r2SCAN+rVV10 predicts that P63/mmc WS2(0001) on P3121 GaPO4(0001) has a work of separation of 0.29 J/m².
r2SCAN+rVV10 with HSE06 band edges predicts that GaS monolayer on a CoSi2 (110) electrode (remark: this method failed a lab check: a barrier's change between two contacts, against spectra) has an electron barrier of 0.69 eV and a hole barrier of 2.584 eV.
r2SCAN+rVV10 predicts that I-4 Ni3P(110) on Fm-3m Ni(111) has a work of separation of 3.50 J/m², a shortest distance across of 2.26 Å and a contact potential of -0.09 eV.
r2SCAN+rVV10 with HSE06 band edges gives the tetragonal Ga2AsP (100) [zincblende (110)]/monoclinic Ga2O3 (100) heterojunction a valence offset (film less substrate) of 2.96 eV and a conduction offset (film less substrate) of 0.55 eV.